Computed values

Formula & Symmetry & Case & Functional & Remark & Principal ²⁷Al hyperfine coupling of smallest magnitude [MHz] & Intermediate-magnitude principal component of A(²⁷Al) [MHz] & Largest-magnitude principal value of the ²⁷Al hyperfine tensor [MHz] \\
\hline
corundum (Al$_2$O$_3$) & - & N–Zr complex (N$_{O}$–Zr$_{Al}$), charge -1, spin 1/2, about C1 symmetry, nucleus: Al with 6 O at 1.81 to 1.99 Å, 3.58 Å from the atom with the most spin & HSE & the isotropic part lacks core polarization & 14.2 & 14.5 & 16.7 \\
wurtzite AlN & P6$_3$mc, no. 186 & Hf–Y complex (Hf$_{Al}$–Y$_{Al}$), charge -1, spin 1, about Cs symmetry, nucleus: Al with 4 N at 1.88 to 1.90 Å, 5.44 Å from the atom with the most spin, mean of 2 alike & HSE & the isotropic part lacks core polarization & 6.75 & 6.79 & 8.05 \\